First-principles data

[GGA-PBEsol] PtRh2Ir (I4/mmm, #139): lowest zone-centre optic mode frequency (negative when imaginary) = 129.2 1/cm, 300 K lattice-scattering resistivity in the basal plane = 6.008 micro-ohm cm, phonon-induced electrical resistivity in the c direction at 300 K = 8.980 micro-ohm cm, electron-phonon coupling strength λ = 0.352, 300 K electron mean free path = 7.449 nm
[GGA-PBEsol] NiTa (P4/mmm, #123) (remark: without LO-TO splitting): ω_max(Γ) = 225 1/cm
[r²SCAN] KAcSe2 (R-3m, #166), -3% (0001) biaxial strain: static dielectric constant ε0 = 10.5
[r²SCAN] Al4InNAs4 (Imm2, #44): hole effective mass mh* harmonically averaged over directions = 0.257 m_e
[BLYP] Ti3PtB4 (Pmmm): calculated E_gap = 0.00 eV
[rVV10] SiS (Cmc21), +2% biaxial strain in the (010) plane: longest S bond length in the first coordination shell = 2.194 Å, relative change in the (010) interplanar spacing = -2.053 %
[GGA-PBEsol] In2Zn3O6 (R3m, #160) (remark: doubtful): average electronic part of the relative permittivity = 5.367, isotropically averaged refractive index n(λ → ∞) = 2.317
[r2SCAN+D3(BJ)] BrCl (Cmcm), -1% biaxial strain in the (100) plane (remark: doubtful: it relaxed to a cell whose proportions differ from the given one's by over 8%): mean atomic volume = 28.6 Å³ per atom
[r²SCAN] TiWNbC3 (P3m1, #156): calculated E_gap = 0.00 eV
[HSE] ZrSeTe (C2/m), -0.8% uniaxial strain along [100] (remark: doubtful): calculated E_gap = 0.22 eV
[WC] Zn4CdS2Te3 (R3m, #160) (remark: doubtful: it includes the strain energy of another functional's geometry): heat of formation = -0.43 eV/atom
[HSE] YZrAg4 (Cmmm) (remark: doubtful: it includes the strain energy of another functional's geometry): heat of formation = -0.17 eV/atom
[GGA-PBEsol] V6Pb2BaO18 (C2, #5), applied [001]–[010] shear of +4.5%: strain energy = 1.789 meV atom⁻¹, shear stress τ = 0.857 GPa
[mTASK] Nb2YCs3O8 (P-3m1, #164): calculated E_gap = 6.00 eV
[SCAN] Al2Co3Cd (P4/mmm, #123): average DOS within approximately ±0.2 eV of the Fermi level = 0.366 states/eV per atom
[HSEsol] Ni5Ta (F-43m, #216), under uniaxial strain of +2.4% in the [111] direction: calculated E_gap = 0.00 eV
[r2SCAN+rVV10] CoC2N2S2 (C2/m, #12), 0.5 GPa (remark: without LO-TO splitting): ω_max(Γ) = 2175 1/cm
[MACE-MPA-0 (machine-learned potential)] InAgGeO4 (I-4, #82): mean atomic volume = 17.4 Å³ per atom
[r²SCAN] SnMgPb2Se4 (P2/m, #10): shortest center-to-vertex distance in the Se coordination polyhedron = 2.839 Å, longest Se bond length in the first coordination shell = 3.138 Å
[r2SCAN+rVV10] ZnSr2O2Cl2 (I4/mmm, #139): mean atomic volume = 17.7 Å³ per atom
[GGA-PBEsol] BeNa2S2 (Ibam, #72): mean atomic volume = 18.2 Å³ per atom
[LDA] In2SeBr4 (I4/mmm): C13 = 14.21 GPa, C33 = 26.81 GPa, C44 = 8.73 GPa, Hill-averaged Poisson ratio = 0.302, longitudinal wave speed cL in a polycrystal = 2.580 km/s, transverse sound velocity vt of the polycrystalline aggregate = 1.373 km/s
[HSE] SnZr4Ge (Imma, #74): heat of formation = -0.61 eV/atom
[PBEsol+SOC] AlGa3N3P (R3m, #160), -1% (0001) biaxial strain (remark: doubtful: the gap is so narrow that the bands may be crossed or inverted): calculated Eg^dir = 0.140 eV